First-principles data

At the r²SCAN level, Ta11Ga4 in P2/m shows a Ta 5d PDOS at EF (states/eV/Ta atom) of 0.68, a Ga 4s PDOS at EF (states/eV/Ga atom) of 0.020 and a Ga 4p PDOS at EF (states/eV/Ga atom) of 0.10.
At the r²SCAN level, Ba10SrCa6 in C2/m shows a Ba 5d PDOS at EF (states/eV/Ba atom) of 1.03, a Sr 4d PDOS at EF (states/eV/Sr atom) of 0.68 and a Ca 3d PDOS at EF (states/eV/Ca atom) of 0.49.
According to r²SCAN, InGa2 in P63/mmc has an In 5s PDOS at EF (states/eV/In atom) of 0.14, an In 5p PDOS at EF (states/eV/In atom) of 0.24, a Ga 4s PDOS at EF (states/eV/Ga atom) of 0.10 and a Ga 4p PDOS at EF (states/eV/Ga atom) of 0.29.
According to r²SCAN, Sc2RhAl3 in P63/mmc has a Sc 3d PDOS at EF (states/eV/Sc atom) of 0.52, a Rh 4d PDOS at EF (states/eV/Rh atom) of 0.24 and an Al 3p PDOS at EF (states/eV/Al atom) of 0.12.